Calculated properties

1. SnSi3 (space group I-42d): LMBJ electron band mass 0.28 m0
2. monoclinic Ba<sub>2</sub>SrMgSe<sub>2</sub>S<sub>2</sub> (space group Pm, No. 6), SL with (m, n) = (3, 3): r2SCAN electron band mass 0.47 m0
3. tetragonal ScSF (space group P4/nmm, No. 129): HSE06 electron band mass 0.44 m0
4. tetragonal titanium tin sulfide TiSnS<sub>4</sub> (space group I-4, No. 82), SL with (m, n) = (1, 1): WC electron band mass 0.67 m0
5. SrY2Se2S2 (space group P2), 2 + 2 superlattice: MS2 electron band mass 0.47 m0
6. hexagonal potassium sodium ytterbium selenide KNaYb<sub>2</sub>Se<sub>4</sub> (space group P-6m2, No. 187), SL with (m, n) = (1, 1): HSE06 electron band mass 0.50 m0
7. cubic CaGeO3 perovskite (space group Pm-3m): HSE06 electron band mass 0.24 m0
8. K2Al2SeS3 (space group Cm): PBEsol (remark: doubtful) electron band mass 0.40 m0